Computed values

Formula; Symmetry; Functional; Wavenumber of the lowest-lying optical phonon at the Brillouin zone centre (negative if imaginary) [1/cm]
Nb2IrCo3; R-3m, no. 166; HSE06; -119.6
Rh3PtAl4; P4/mmm, no. 123; PBEsol; 79.29